DFT results

Q: What does transition-state theory on RPBE//r2SCAN+rVV10 give for the reaction MeOH → OMe* + H* (dissociative adsorption) on ruthenium (0001) surface with a quarter monolayer of oxygen adsorbed at hcp sites in a (2×2) pattern (slab model with a 1.01 nm² lateral cell) (remark: r2SCAN+rVV10 missed its lab check on barriers)?
A: The log10(rate/s⁻¹) per free site from the gas at 1 Torr, 300 °C is -2.5, the log10(rate/s⁻¹) per free site from the gas at 1 Torr, 400 °C is -1.9, the log k (base 10, s⁻¹) referenced to the adsorbed state, T = 100 °C is 4.4, the log k (base 10, s⁻¹) referenced to the adsorbed state, T = 200 °C is 6.2, the log k (base 10, s⁻¹) referenced to the adsorbed state, T = 300 °C is 7.4 and the log k (base 10, s⁻¹) referenced to the adsorbed state, T = 400 °C is 8.2.

Q: What does HSE06 on r2SCAN+rVV10 geometries give for Ba-doped polar orthorhombic HfO2 (Pca2₁) with Ba on 3.12% of cation sites and charge-compensating vacancies on 1.56% of O sites ((111) thin film, in-plane biaxial strain -2%, one Hf31BaO63 quasirandom supercell, homogeneous ferroelectric switching along the polar/spacer layer-exchange path) (remark: not checked against measurements)?
A: The ferroelectric switching barrier is 50.5 meV per formula unit.

Q: What does GGA-PBEsol give for the perovskite polymorph of SrTiO3 (pseudomorphic (001) layer, in-plane strain ε_xx = ε_yy = -2%, I4cm, pseudocubic axes b ≥ a, one domain, constant-strain conditions at 0 K) (remark: the same calculation in r2SCAN+rVV10 missed its lab check; the cell is polar, so this may be a frozen ferroelectric's response; omits the quantum motion that keeps real SrTiO3 non-polar)?
A: The avg. static dielectric constant κ is 103, the static ε_r perpendicular to the film surface is 54.2, the total (electronic + ionic) dielectric constant along a is 128, the static dielectric constant along b is 128 and the static dielectric constant along c is 54.2.

Task: estimate the PBE0-D3(BJ)/SMD//B3LYP-D4 result for neutral aqueous hydrolysis of Si(OSiH3)F2–OSiH3 (a cluster mimicking SiO2) at the Si–O bond (microsolvated by 3 additional waters, in pure water, associative channel) (remark: this method missed its lab check).
Answer: free energy of the Si–O bond-breaking transition state TS4 relative to the isolated reactants at 25 °C 48.3 kJ mol⁻¹ and G_rel of the product complex (25 °C, reference: infinitely separated reactants) 23.1 kJ mol⁻¹

Q: What does transition-state theory on RPBE-D3(0) on r2SCAN+rVV10 geometries give for an isolated N2 molecule on defect-free, free-standing hexagonal bilayer SiO2 (remark: not checked against measurements; rough, by a factor of ten or more; no tunnelling)?
A: The log10(k/s⁻¹) for crossing the permeation barrier, per pore, from the gas at 1 bar and 25 °C is -11.9 and the log10(k/s⁻¹) for crossing the permeation barrier, per pore, from the gas at 1 bar and 400 °C is -2.4.

Q: What does r2SCAN+rVV10 give for Ca-doped polar orthorhombic HfO2 (Pca2₁) with Ca on 3.12% of cation sites and charge-compensating vacancies on 1.56% of O sites (relaxed lattice parameters and positions (zero stress), one Hf31CaO63 SQS, no configurational averaging) (remark: not checked against measurements)?
A: The calculated bandgap energy (counting any defect levels) is 4.05 eV.

Q: What does detailed balance with unit sticking on optB88-vdW//rev-vdW-DF2 give for Mo((CH3)3CN)2(N(CH3)2)2 adsorbed on Mo/N-terminated β-Mo2N(001) (remark: the same calculation in rev-vdW-DF2 missed its lab check on binding energies)?
A: The log10(k_des/s⁻¹) at 200 °C is -34.4, the log10(k_des/s⁻¹) at 300 °C is -24.1 and the log10(k_des/s⁻¹) at 400 °C is -16.9.

Q: What does optB88-vdW//rev-vdW-DF2 give for the reaction cyclo[C(CH3)(SiH)CHCHCHCH]* → (MeCp)* + SiH* on Sc/Si-terminated ScSi(010) (axes c < a < b) (remark: not checked against measurements; the program warned about an electronic state)?
A: The ΔE_rxn (species adsorbed separately) is -1.62 eV.

Q: What does HSE06 on r2SCAN geometries give for a Ga atom (bonded to 4 O; to 5 O without the defect; 3.69 Å from the defect) at an O vacancy (charge +2; the missing O was bonded to 3 Ga; nearest metals Ga at 2.4 Å, Ga at 2.4 Å, Ga at 3.0 Å, Ga at 3.2 Å and Ga at 3.5 Å) in amorphous Ga2O3 (remark: such values missed their lab check; a learned potential made the glass; includes a lasting rearrangement of the glass)?
A: The ⁷¹Ga C_Q is -21.5 MHz.

Q: What does a collision-limit estimate on CCSD(T)//PBE0-D3(BJ) with Lindemann falloff give for the gas-phase reaction BH2OH → BHOH + H (remark: not checked against measurements)?
A: The lg(k_upper / s⁻¹) at 300 °C, 100 Pa of N2 is -25.8.

Task: estimate the DD-r2SCAN result for the C_{O}–F_{O} pair in orthorhombic HfO2 (Pca2_1, No. 29) (energetically preferred configuration in each charge state) (remark: unreliable, as a carrier is only weakly bound; not checked against measurements).
Answer: lowest of the three principal elastic dipole components, charge -3, Fermi level pinned to the VBM (positive = lattice dilation) 6.2 eV, second-largest principal value of the elastic dipole tensor P_ij at q = -3 with the Fermi level at the valence band edge (positive sign for expansion) 20.4 eV and largest elastic dipole eigenvalue at charge -3, Fermi energy at the valence-band maximum (positive if the lattice expands) 30.0 eV

Task: estimate the HSE06 on r2SCAN geometries result for an O atom (bonded to 2 Ga and 1 Zn at 1.81 to 1.88 Å) in a-InGaZnO4 (low density, 4.75 g/cc) (sample 2, generated by quenching, no defect introduced) (remark: such values missed their lab check; a learned potential made the glass).
Answer: ¹⁷O NMR quadrupolar coupling parameter C_Q 6.44 MHz

Task: estimate the transition-state theory on r2SCAN+rVV10 result for the reaction Si-H + HBr → Si-Br + H2 of one molecule with one Si-H bond in hydrogenated amorphous silicon nitride (SiN:H) with 20% H (modelled as Si44N62H26) (at one 1.48 Å bond picked as typical, with the attacked Si bonded to 2 H and 2 N, and the leaving H to 1 Si) (remark: not checked against measurements; the glass is a bond-switching model; other bonds change too; no tunnelling or back reaction).
Answer: pre-exponential factor including the ZPE term at 900 °C (log10 of the value in s⁻¹) 13.1

Task: estimate the r2SCAN+rVV10 result for the SnS-type SnSe monolayer (strained by +2% along armchair and clamped along zigzag, atoms relaxed from a polar structure) (remark: not checked against measurements).
Answer: armchair-direction cell parameter 4.571 Å, a_zigzag 4.176 Å, out-of-plane distance Δz between the two surface atomic planes 2.91 Å, polar displacement of the metal atoms along the armchair direction 0.419 Å, in-plane dipole moment per unit area (2D polarization) 333 pC/m and cation effective charge over the full polar displacement 4.7 e

Q: What does r²SCAN give for Hf/C co-substituted wurtzite AlN (4.17% of cation sites Hf, 4.17% of anion sites C) (fully relaxed, one Al46Hf2C2N46 SQS, uniform switching through the layered hexagonal (P6_3/mmc) structure) (remark: the same calculation in r2SCAN+rVV10 missed its lab check; real films switch at far lower fields)?
A: The intrinsic coercive field for forward switching, from the steepest slope of the energy path is 29.0 MV/cm and the homogeneous-switching coercive field from the path's steepest slope, backward is 28.0 MV/cm.

Q: What does PBEsol on HSE06 geometries give for the P_{C}–V_{C} pair in 4H-SiC (P6_3mc, No. 186) (4H polytype, charge 0, spin 1/2, on the hexagonal site of C and the quasi-cubic site of C, about Cs symmetry, nucleus: Si with 4 C at 1.88 to 1.90 Å, 3.11 Å from the atom with the most spin, mean of 2 alike) (remark: this charge is never the stable one; rough, as it's sensitive to the k-mesh; the isotropic part lacks core polarization)?
A: The A_iso(²⁹Si) is -8.64 MHz and the ²⁹Si anisotropic hyperfine parameter b (with A∥ = a + 2b) is -2.33 MHz.

Q: What does r²SCAN give for the recoil ejection of O from the surface of clean TiN(100) surface after addition of 5.6 O/nm² (primary knock-on atom O in the topmost position, 2 O–Ti bonds to the slab, directed along the normal toward vacuum, 0.71 nm² cell, 0 K) (remark: not checked against measurements)?
A: The single-point removal energy of neutral O with no geometry optimization is 8.62 eV.

Q: What does RPBE give for La_{i} in tetragonal LaSi2 (I4_1/amd, No. 141) (remark: the same calculation in r2SCAN missed its lab check on diffusion in compounds; its lowest form is La on Si's site plus Si interstitial; a lower path may exist)?
A: The migration barrier in the basal plane is 0.97 eV, the activation enthalpy of diffusion perpendicular to c, ΔH_f + ΔH_m, at stoichiometry and 300 °C is 7.57 eV, the diffusion barrier within the basal plane with the lowest metastable state along the pathway as the energy zero is 0.20 eV, the c-axis migration barrier is 1.25 eV, the E_a of diffusion along [001], formation energy included, stoichiometric material at 300 °C is 7.86 eV and the migration barrier along the c axis relative to the lowest metastable state on the path is 1.12 eV.

Q: What does r2SCAN+rVV10 give for the reaction Si-OH + H2O → Si-OH + H2O of one molecule with one Si-OH bond in amorphous SiO2 with one OH group per six Si atoms (Si36O75H6 model) (cleavage of one 1.62 Å bond chosen for a low-lying transition state, between an attacked Si bonded to 4 O and a leaving O bonded to 1 H and 1 Si with a bond angle of 114°) (remark: the glass is a bond-switching model)?
A: The zero-point energy correction to the pre-reaction complex energy (relative to the free gas and the empty glass) is 0.11 eV.

Task: estimate the one-shot HSE06 on r2SCAN+rVV10 orbitals and geometries result for a slab model of the orthorhombic Pbcn ZrO2 (111) surface (free-standing, 2 cation layers) (indices based on a 5.0 × 5.6 × 5.2 Å unit cell, bare surfaces) (remark: not checked against measurements; the Pbcn crystal isn't quite a minimum; it may have no barrier to the lower form; only metastable).
Answer: surface energy per unit area (mean of both faces) 1.19 J/m^2 and total energy relative to the bulk m-phase (P21/c) 1004.8 meV per cation

Q: What does GGA-PBEsol give for P_{Al} in cubic RuAl (Pm-3m, No. 221) (remark: not checked against measurements)?
A: The ΔE_f relative to the most stable P site (Ru-rich limit set by E_f = 0 for a native defect) is 0.00 eV, the ΔE_f relative to the most stable P site (Al-rich limit set by E_f = 0 for a native defect) is 0.00 eV and the formation energy relative to the most stable P site, at the midpoint of the chemical potential range is 0.00 eV.

Task: estimate the GGA-PBEsol result for the Al vacancy on Al/Au-terminated P21/m AuAl(10-1) (ideal cut, lowest-energy termination, cell with β = 92°) (remark: the same calculation in r2SCAN missed its lab check on pure metals' adatoms; a lower path may exist; a lower form of the defect may exist; may depend on the cell's size; this ideal face wouldn't be stable in equilibrium).
Answer: energy barrier to migration parallel to [010] 0.32 eV, effective diffusion barrier along [010], formation energy plus migration barrier, stoichiometric crystal at 300 °C 1.15 eV, diffusion barrier E_m perpendicular to [010] 1.13 eV and activation energy for diffusion perpendicular to [010] (formation + migration), stoichiometric crystal at 300 °C 1.96 eV

Q: What does r2SCAN ΔSCF on r2SCAN+rVV10 geometries give for a surface Al atom (bonded to 6 O; 1.3 Å below the surface's top heavy atom; one of 7 alike) of bare α-Al2O3(0001)?
A: The Al 2p3/2 chemical shift referenced to the substrate's own Al 2p3/2 line is -0.04 eV, the initial-state component of the Al 2p3/2 binding energy shift with respect to the substrate line is -0.21 eV and the relaxation contribution to the Al 2p3/2 chemical shift with respect to the substrate peak is 0.17 eV.

Q: What does ωB97M-V//ωB97X-D3(BJ) give for the gas-phase dissociation TeMe(NHMe)⁻ → Te(NHMe) + CH3⁻ (remark: not checked against measurements; the ion is at best metastable)?
A: The dissociation energy at 0 K is 2.06 eV.

Task: estimate the transition-state theory on RPBE//r2SCAN+rVV10 result for the reaction SiH4(g) → SiH3* + H* (dissociative adsorption) at two neighbouring rebonded atoms at a step's foot (bare Si and bare Si) on clean Si(001)-(2×1) surface with rebonded SB step edges (slab model with a 4.73 nm² lateral cell) (remark: r2SCAN+rVV10 missed its lab check on barriers; the steps were kept buckled, though a level form with spins is lower in some methods).
Answer: log10(rate/s⁻¹) per free site from the gas at 1 Torr, 400 °C 1.6, log10(rate/s⁻¹) per free site from the gas at 1 Torr, 600 °C 2.0, log10(rate/s⁻¹) per free site from the gas at 1 Torr, 800 °C 2.3 and log10(rate/s⁻¹) per free site from the gas at 1 Torr, 1000 °C 2.5

Q: What does BEEF-vdW on rescaled rev-vdW-DF2 geometries give for a single iodine atom substituted into the iridium lattice 4.4 Å beneath the (111) face (remark: the same calculation in rev-vdW-DF2 missed its lab check on pure metals)?
A: The E_sub (I from HI(g) − ½H2(g), Ir to Ir(s)) is 4.39 eV.

Q: What does LAK on r2SCAN geometries give for an O atom (bonded to 3 Ga; 3.45 Å from the defect) at interstitial H (charge +1; as a hydroxyl; nearest metals Ga at 2.4 Å, Ga at 2.5 Å, In at 2.6 Å, In at 2.9 Å and In at 3.1 Å) in a-In-Ga-O (cation ratio In:Ga = 1:2) (remark: such values missed their lab check; a learned potential made the glass)?
A: The ¹⁷O NMR quadrupolar coupling parameter C_Q is 4.23 MHz.

Task: estimate the HISS result for a stack of HfO2/SiO2 on Si(001) (model 2) (interface 2, the first interface of SiO2 with HfO2) (remark: one small model of the interface; the same calculation in HSE06 missed its lab check).
Answer: valence band offset, VBM of amorphous SiO2 minus VBM of amorphous HfO2 -0.62 eV and conduction band offset, E_C(a-HfO2) − E_C(a-SiO2) -1.56 eV

Q: What does ωB97M-V without VV10//ωB97X-D3(BJ) give for gaseous GaMe(NiPr2) (name: (diisopropylamido)(methyl)gallium)?
A: The dipole moment is 0.57 D.

Q: What does ωB97M-V/SMD//B3LYP-D4 give for H3PO4-promoted Si–O bond cleavage by water in the tin silicate cluster Si(OH)3-OSn(OH)3 in aqueous solution (3 additional explicit H₂O, etchant at 1 mol L⁻¹, associative reaction path) (remark: this method missed its lab check; the metal has fewer neighbors than in many solids, so may react far more easily than its film; the metal may hold too few waters; forms with a further bridge, which can be much lower, were left out)?
A: The Δ‡G at 25 °C (greatest increase from the reactants or any preceding local minimum) is 59.2 kJ mol⁻¹ and the log10 of the per-bond transition state theory rate in s⁻¹ at 25 °C in 1 M etchant is 2.4.

Task: estimate the B2GP-PLYP-D3(BJ)//ωB97X-D3(BJ) result for the electron-attachment-induced dissociation of S2F10 gas into the SF5⁻ anion and neutral SF5 (parent molecule: disulfur decafluoride) (remark: not checked against measurements).
Answer: E_th (thermochemical, 0 K) -2.53 eV

Q: What does PBE0-D3(BJ) on r2SCAN+rVV10 geometries give for the reaction Ti-O + HF → Ti-F + H-O of one molecule with one Ti-O bond in amorphous TiO2 (at one 2.17 Å bond picked as typical, with the attacked Ti bonded to 6 O, and the leaving O to 3 Ti at angles of 102° and 112° to the bond) (remark: the same calculation in r2SCAN+rVV10 missed its lab check on reaction energies; a learned potential made the glass; other bonds change too; the search is unsure in glasses with a metal; the molecule splits at another bond first; the attacked bond doesn't fully break)?
A: The energy of the product minus that of the free molecule plus the empty glass is 0.07 eV.